{"compound": "amorphous In-Ga-Zn-O (In:Ga:Zn = 3:1:2)", "system": "O atom (bonded to 2 In and 2 Zn; 3.59 Å from the defect) at an O vacancy (charge +2; the missing O was bonded to 2 In and 2 Zn; nearest metals Zn at 2.1 Å, In at 2.4 Å, In at 2.5 Å, Zn at 2.5 Å and In at 3.2 Å)", "method": "r2SCAN meta-GGA", "remark": "not checked against measurements; a learned potential made the glass; without the cell's charged background, about 0.2 eV higher per unit of positive charge; with the core hole its sign may differ", "O 1s XPS binding energy shift (initial-state approximation) referenced to the mean of all O sites in the defect-free film [eV]": 0.34, "change in the atom's initial-state O 1s binding energy on introducing the defect [eV]": -0.17}
{"compound": "Ni(CH2CHCH2)2 adsorbed on δ-Ni2Si(100) (b < a < c setting) with Ni termination", "method": "r2SCAN+rVV10//rev-vdW-DF2", "remark": "the same calculation in rev-vdW-DF2 missed its lab check on binding energies", "ΔG_ads (harmonic approximation, 200 °C, 10 Pa) [eV]": -1.83, "ΔG_ads (harmonic approximation, 300 °C, 10 Pa) [eV]": -1.55, "ΔG_ads (harmonic approximation, 400 °C, 10 Pa) [eV]": -1.26}
{"compound": "gas-phase reaction WHF4 → WF3 + HF", "method": "r2SCAN-D4//PBE0-D3(BJ)", "remark": "not checked against measurements; the saddle lies below the separated products; the products need a change of spin", "enthalpy of activation at 298 K (one step) [kJ/mol]": 195.0}
{"compound": "GaN(0001), with OH on three in four of the top Ga atoms and H2O on the rest", "system": "reaction O-H* + Hf(NMe2)4 → O-Hf(NMe2)3* + HNMe2 (first ligand exchange), periodic surface cell, 1.05 nm²", "method": "r2SCAN+rVV10", "remark": "the polar slab has an unscreened field", "change in activation energy on including ZPE, with the adsorbed state as the initial state [eV]": -0.10, "ZPE correction to the transition state energy, referenced to the separated reactants [eV]": -0.05, "zero-point correction to E_ads before reaction [eV]": 0.04}
{"compound": "amorphous In-Ga-Zn oxide (In:Ga:Zn = 5:1:3)", "system": "Zn atom (bonded to 4 O at 1.97 to 2.01 Å), defect-free, quenched sample 2", "method": "LAK on r2SCAN geometries", "remark": "such values missed their lab check; a learned potential made the glass", "⁶⁷Zn NQCC (C_Q) [MHz]": 20.4}
{"compound": "dissociation of adsorbed (CH3)3CN into CH3C(CH2)(CH3)N* and H* on Si-terminated TaSi2(10-12)", "method": "optB88-vdW//rev-vdW-DF2", "remark": "not checked against measurements", "ΔE_rxn (species adsorbed separately) [eV]": -0.32}
{"compound": "the reaction CH2CH* → CH2* + CH* on N/Ti-terminated TiN(100)", "method": "RPBE//rev-vdW-DF2", "remark": "not checked against measurements", "ΔE_rxn (species adsorbed separately) [eV]": 2.15}
{"compound": "amorphous InGaZnO4 cooled from the melt at 270 K/ps", "system": "O atom (bonded to 2 In and 2 Zn at 1.98 to 2.18 Å), pristine structure from quench run 7", "method": "LAK on r2SCAN geometries", "remark": "such values missed their lab check; a learned potential made the glass", "¹⁷O QCC (C_Q) [MHz]": 1.85}
{"compound": "aqueous ligand substitution [SiO(OH)3]⁻ + C2H6O2 → [SiO(C2H5O2)(OH)2]⁻ + H2O", "system": "ligand, in any protonation state: ethylene glycol", "method": "LC-ωPBE-D3(BJ)/SMD//B3LYP-D4 with no outer waters", "remark": "not checked against measurements, and ωB97M-V/SMD's mean absolute error on binding constants is 8.1 log units", "logarithm of the equilibrium constant (log_10 K) at 25 °C": 0.2}
{"compound": "Sc + Os system (two neutral atoms in free space)", "system": "ΔE = E_pair − ΣE_atom, lowest electronic state identified", "method": "scalar-relativistic PBE0", "remark": "not checked against measurements; lacks spin-orbit coupling, which matters here", "pair interaction energy at an interatomic distance of 1 Å [eV]": 130.2, "pair interaction energy at an interatomic distance of 1.1 Å [eV]": 77.31, "pair interaction energy at an interatomic distance of 1.2 Å [eV]": 44.85, "pair interaction energy at an interatomic distance of 1.3 Å [eV]": 24.67, "pair interaction energy at an interatomic distance of 1.4 Å [eV]": 12.28, "pair interaction energy at an interatomic distance of 1.5 Å [eV]": 4.936}
{"compound": "oxygen vacancy near the interface between nitrided SiO2 and the polar faces of 4H-SiC", "system": "SiO2/Si-face 4H-SiC(0001) after nitridation, within the amorphous SiO2 layer 0.9 Å from interface 1, bonded neighbors of the site: 2 Si", "method": "HSE06 hybrid DFT", "remark": "one site in one model; this method missed its lab check", "Hubbard U of the defect level, U_eff, with q = +1 as the middle charge state [eV]": -0.43}
{"compound": "one tin atom on an unsupported 1H-phase WS2 monolayer with one sulfur vacancy on the upper side", "system": "adsorption geometry, approach from the underside", "method": "r2SCAN+rVV10", "net Bader charge of Sn [e]": 0.70, "Sn magnetic moment (Hirshfeld) [μB]": 0.69, "total magnetic moment [μB]": 0, "minimum Sn–S separation [Å]": 2.65}
{"compound": "β-Si3N4(0001) with 6.0 × 10¹⁴ OH/cm² and 6.0 × 10¹⁴ NH/cm²", "system": "etch step (*N)2(*NH)SiF + HF(g) + HF(g) → (*N)2SiF2···*NH2 + HF(g) (HF adding across the Si-N back bond (to *NH), with a second HF as the proton's relay), supercell cross-section 1.50 nm²", "method": "transition-state theory on HSE06-D3(BJ)//r2SCAN+rVV10", "remark": "r2SCAN+rVV10 missed its lab check on barriers; a higher saddle may lie on the way; the products lie above the transition state; the surface is metastable, as it has a lower form", "common logarithm of the rate coefficient in s⁻¹ for crossing the barrier from the adsorbed state at 25 °C": -2.9, "common logarithm of the rate coefficient in s⁻¹ for crossing the barrier from the adsorbed state at 250 °C": 3.3, "common logarithm of the rate coefficient in s⁻¹ for crossing the barrier from the adsorbed state at 600 °C": 6.4}
{"compound": "clean Si(100)-p(2×2) surface with asymmetric dimers", "system": "surface Si atom (bonded to 3 Si, and to Al of the adsorbate; 0.2 Å below the adsorbate-free surface's top heavy atom) beside intact adsorbed AlMe2Cl, adsorbate coverage of 0.85 per nm²", "method": "r2SCAN+rVV10", "remark": "partly dissociated, with a bond stretched by over 18%; at best metastable, as a reacted form is lower", "shortest Si–Si bond [Å]": 2.36, "longest Si–Si bond length [Å]": 2.40, "substrate–adsorbate bond distance d(Si–Al) [Å]": 2.50}
{"compound": "gas-phase reaction MoCp(allyl)(CO)2 → MoCp(allyl)(CO) + CO", "method": "a collision-limit estimate on PBE0-D3(BJ)", "remark": "not checked against measurements; a ground state's spin is unsure", "upper limit of log10 k∞ (k∞ in s⁻¹) at 200 °C": -6.0, "upper limit of log10 k∞ (k∞ in s⁻¹) at 300 °C": -1.7, "upper limit of log10 k∞ (k∞ in s⁻¹) at 400 °C": 1.3}
{"compound": "regular Si-Si bond near the interface of SiO2 on Si(001) under 1.5% biaxial tension", "system": "d = 1.5 Å into Si from interface 1, site coordinated by 1 O and 3 Si atoms", "method": "HSE06 hybrid DFT", "remark": "one site in one model", "total spin magnetic moment (q = 0) [μB]": 0.00, "shortest Si–Si internuclear distance across the vacancy with defect charge q = 0 [Å]": 2.33}
{"compound": "amorphous Ga-Zn oxide (Ga:Zn = 1:5)", "system": "O atom (bonded to 1 Ga and 2 Zn; 2.83 Å from the defect) at interstitial H (charge -1; as H on metal; nearest metals Zn at 1.7 Å, Zn at 1.8 Å, Zn at 2.6 Å, Zn at 3.3 Å and Zn at 3.3 Å)", "method": "r2SCAN meta-GGA", "remark": "such values missed their lab check; a learned potential made the glass; usually not the lowest form at this charge", "¹⁷O QCC (C_Q) [MHz]": -4.56, "electric-field-gradient (EFG) asymmetry η": 0.87}
{"compound": "C + Xe system (two neutral atoms in free space)", "system": "state: lowest found, ratio: interaction energy / unscreened nuclear repulsion energy", "method": "scalar-relativistic r2SCAN", "remark": "not checked against measurements", "screening function at r = 0.45 Å": 0.0909, "screening function at r = 0.5 Å": 0.0757, "screening function at r = 0.6 Å": 0.0527, "screening function at r = 0.7 Å": 0.0375, "screening function at r = 0.8 Å": 0.0278, "screening function at r = 0.9 Å": 0.0208}
{"compound": "monolayer In2S3 in the α-In2Se3 structure", "system": "at -1% biaxial strain, in a form with sixfold metals and the middle anion moved towards a lower metal, on the polar form's lattice", "method": "DFT (PBEsol)", "remark": "not checked against measurements", "energy measured from that of the polar configuration [meV per 5-atom cell]": -55.65}
{"compound": "the gas-phase reaction La(OtBu)3 + H2O → La(OH)(OtBu)2 + tBuOH", "method": "ωB97M-V//PBE0-D3(BJ)", "remark": "not checked against measurements", "heat of reaction at 298 K (ΔH, negative if exothermic) [kJ/mol]": 7.9, "Gibbs free energy of reaction at 298 K and 1 bar [kJ/mol]": -5, "Gibbs free energy of reaction at 500 K and 1 bar [kJ/mol]": -16, "Gibbs free energy of reaction at 700 K and 1 bar [kJ/mol]": -29}
{"compound": "CH3C(CH3)OH* dissociation to CH3C(CH2)OH* + H* at the (0001) surface of cobalt", "method": "RPBE//rev-vdW-DF2", "reaction barrier measured from the adsorbed reactant [eV]": 0.53}
{"compound": "monoclinic HfO2", "space_group": "P21/c", "system": "Si on Hf's site next to interstitial O, charge -1, spin 1/2, about C1 symmetry, nucleus: Si with 4 O at 1.63 to 1.66 Å, part of the defect, 3.09 Å from the atom with the most spin", "method": "r2SCAN on HSE06 geometries", "remark": "this charge is never the stable one; the isotropic part lacks core polarization", "²⁹Si isotropic hyperfine coupling constant [MHz]": 7.38, "anisotropic HF interaction constant b for ²⁹Si (defined by A∥ = a + 2b) [MHz]": -2.31}
{"compound": "gas-phase reaction Zn(N(CH3)2)(C2H5) → Zn(N(CH3)2) + C2H5", "method": "a collision-limit estimate on ωB97M(2)//PBE0-D3(BJ) with Lindemann falloff", "remark": "not checked against measurements", "log10 of the upper limit to the rate constant in s⁻¹ at 300 °C in 100 Pa of N2": -8.0}
{"compound": "aluminum", "space_group": "Fm-3m", "system": "freestanding 3.91 nm thick membrane with (111) surface orientation, made, 17 monolayers, 300 K, transport along [10-1], projected onto atomic spheres", "method": "r2SCAN meta-GGA", "ballistic conductance projected onto layer 1 from the top, normalized to the total [%]": 7.0, "ballistic conductance projected onto layer 2 from the top, normalized to the total [%]": 6.2, "ballistic conductance projected onto layer 3 from the top, normalized to the total [%]": 5.9, "ballistic conductance projected onto layer 4 from the top, normalized to the total [%]": 5.8, "ballistic conductance projected onto layer 5 from the top, normalized to the total [%]": 5.7, "ballistic conductance projected onto layer 6 from the top, normalized to the total [%]": 5.5}